Ba<sub>2</sub>HfO<sub>4</sub> in Pbam by DFT-PBEsol -> shear sound speed (polycrystalline) 2.436 km s⁻¹, Debye temperature derived from elastic moduli 319.5 K
YInOSe<sub>2</sub> in P4/nmm by MACE-MPA-0 (machine-learned potential) -> lowest optical phonon frequency at Γ (imaginary shown as negative) 27.34 cm-1
RbTaSI<sub>4</sub> in C2 by DFT-PBEsol -> highest Γ-point phonon frequency of the simulation cell 434.9 cm-1
Ca6Se3TeS2 in C2/m by DFT-HSE06 -> theoretical band gap E<sub>g</sub> 2.85 eV